Computed values

an isolated Ge⁰–Tc⁰ atom pair (lowest-energy state found, separate α and β spatial orbitals) was studied in scalar-relativistic r2SCAN, where its 2M_S at R = 0.3 Å equals 1, its 2M_S at R = 0.35 Å equals 3, its 2M_S at R = 0.4 Å equals 3, its 2M_S at R = 0.45 Å equals 3, its 2M_S at R = 0.5 Å equals 1 and its 2M_S at R = 0.6 Å equals 1.